First-principles data

Formula	Space group	Case	Functional	Result
VW₄Si₁₀	I4/mmm	at 8 GPa	TPSS	near-Fermi-level density of states (DOS, window half-width ≈ 0.4 eV) 0.200 states/eV per atom
VNbSe₄	Pmma	-	r2SCAN	near-Fermi-level density of states (DOS, window half-width ≈ 0.4 eV) 0.361 states/eV per atom; spin polarisation in the vicinity of the Fermi level 87.67 %; largest atomic spin magnetic moment 1.520 μ_B
Fe3CoNi8	P2/m	+2.25% uniaxial strain along [001]	LDA	near-Fermi-level density of states (DOS, window half-width ≈ 0.4 eV) 0.835 states/eV per atom; spin polarisation in the vicinity of the Fermi level -58.61 %; largest atomic spin magnetic moment 3.027 μ_B
RuCo₂Ni₂Si₁₀	I4mm	-2.25% biaxial strain in the (001) plane	PBE	near-Fermi-level density of states (DOS, window half-width ≈ 0.4 eV) 0.282 states/eV per atom
delta-MoN	P63mc	-	LDA	near-Fermi-level density of states (DOS, window half-width ≈ 0.4 eV) 0.396 states/eV per atom
Hf₃Ti₂NbN₆	Amm2	+4.5% uniaxial strain along [100]	optB88-vdW	near-Fermi-level density of states (DOS, window half-width ≈ 0.4 eV) 0.413 states/eV per atom; strain-induced change in total energy 32.57 meV/atom; uniaxial stress σ (positive in tension) 19.66 GPa
TiZr₂Ta₅Si₄	Cmm2	-3% uniaxial strain along [010], other dimensions held	PBEsol	near-Fermi-level density of states (DOS, window half-width ≈ 0.4 eV) 0.573 states/eV per atom; strain-induced change in total energy 17.34 meV/atom; uniaxial stress σ (positive in tension) -11.69 GPa
Ge₅C	P6̄2m	-	GFN1-xTB (tight binding)	near-Fermi-level density of states (DOS, window half-width ≈ 0.4 eV) 0.067 states/eV per atom